DFT results

Task: estimate the transition-state theory on HSE06-D3(BJ)//r2SCAN+rVV10 result for the reaction O-H* + Hf(NMe2)4 → O-Hf(NMe2)3* + HNMe2 (Hf(NMe2)4 = tetrakis(dimethylamido)hafnium) at a full inhibitor layer of trimethoxy(propyl)silane (bound by Si(nPr)(OMe)3 + H* → SiC5H13O2* + CH4O; 2.8 per nm²), less one molecule per cell, on amorphous SiO$_2$ surface bearing 4.1 OH groups per nm² (surface cell area 1.45 nm², p = 10 Pa) (remark: not checked against measurements; one patch of a glass that a learned potential made; the slab has a lower form; with estimated vibrations).
Answer: base-10 logarithm of the per-site net rate in s⁻¹ at 150 °C, assuming no competing reactions 3.9, base-10 logarithm of the per-site net rate in s⁻¹ at 250 °C, assuming no competing reactions 2.6 and base-10 logarithm of the per-site net rate in s⁻¹ at 350 °C, assuming no competing reactions 1.5

Q: What does transition-state theory on ωB97M-V//r2SCAN+rVV10 give for the reaction [C5H7O2]* + Hf(NEtMe)4 → NEtMe* + [C5H7O2]Hf(NEtMe)3 (Hf(NEtMe)4 = tetrakis(ethylmethylamido)hafnium) at a full inhibitor layer of acetylacetone (enol) (bound by Hacac + NH2* → C5H7O2* + NH3; 3.4 per nm²), less one molecule per cell, on a-Si$_3$N$_4$ surface bearing 4.3 NH$_2$ groups and 4.3 NH groups per nm² (surface cell area 1.16 nm², p = 10 Pa) (remark: not checked against measurements; crowded by its periodic images; from a constrained structure, not a true saddle; its edge-sharing tetrahedra may be unusually reactive; one patch of a glass that a learned potential made; the final products' energy is unknown; the slab has a lower form; with estimated vibrations)?
A: The base-10 logarithm of the per-site net rate in s⁻¹ at 150 °C, assuming no competing reactions is -36.6, the base-10 logarithm of the per-site net rate in s⁻¹ at 250 °C, assuming no competing reactions is -30.6 and the base-10 logarithm of the per-site net rate in s⁻¹ at 350 °C, assuming no competing reactions is -26.4.